Simulation summary

## cobalt nickel silicide Co₂NiSi₆ in I4/mmm
GFN1-xTB (tight binding) results
frequency of the lowest Γ-point optical mode (negative values denote imaginary frequencies): 47.59 cm-1

## barium strontium hafnium oxide BaSrHf₂O₆ in P4/mmm, +1.5% biaxial strain in the (001) plane
PBEsol results
strain-induced change in total energy: 7.244 meV atom⁻¹
mean in-plane stress (negative in compression): 5.633 GPa

## In2Al3P5 in Imm2, -1% biaxial strain in the (100) plane
HSE06@PBE results
calculated lowest direct band-gap energy E_dir: 1.942 eV

## AlB₃N₄ in Pmm2
rev-vdW-DF2 results
atomic volume: 10.4 Å³/atom

## ordered Ge₀.₅Si₀.₅O₂ in Cmmm
revPBE results
atomic volume: 9.1 Å³/atom

## hafnium ruthenium nitride HfRuN₂ in P4/mmm
PET-OMat-S (machine-learned potential) results
frequency of the lowest Γ-point optical mode (negative values denote imaginary frequencies): -128.0 cm-1

## GaAlPSb in R3m, -2.25% biaxial strain in the (0001) plane
PBEsol results
cell parameter a: 4.007 Å
cell length c: 20.43 Å
crystal density: 4.375 g/cc
mean nearest-neighbor separation: 2.427 Å
minimum distance from Ga to its nearest neighbors: 2.423 Å
distance from gallium to the furthest atom in its first coordination sphere: 2.630 Å

## rocksalt gallium(III) nitride, -1.5% biaxial strain in the (001) plane
LDA results
strain-induced change in total energy: 5.465 meV atom⁻¹
mean in-plane stress (negative in compression): -6.558 GPa

## baddeleyite (zirconium oxide), +1.6% biaxial strain in the (100) plane, other dimensions held
PBE results
remark: doubtful
directionally averaged hole effective mass (harmonic mean): 3.140 mₑ

## cesium silver cobalt fluoride CsAgCoF₄ in P2₁/c
PBE+U results
ΔHf: -2.18 eV atom⁻¹

## Fe3PtNi4 in R-3m, +2.25% biaxial strain in the (0001) plane
PBEsol results
cell parameter a: 5.158 Å
cell length c: 12.27 Å
crystal density: 10.53 g/cc
mean nearest-neighbor separation: 2.529 Å
minimum distance from Fe to its nearest neighbors: 2.529 Å
distance from iron to the furthest atom in its first coordination sphere: 2.579 Å

## barium strontium nickel oxide BaSrNiO₃ in Imm2, at 3 GPa
PBEsol results
total magnetic moment per atom: 0.02 μ_B/atom